DFT results

crystal, space group, method, result
Zr4B2SbS, P-6m2, r²SCAN, electron-phonon coupling parameter 0.282
niobium boride Nb2B3, Imm2, r²SCAN, electron-phonon coupling parameter 0.768; average distance an electron travels between collisions at 300 K 2.940 nm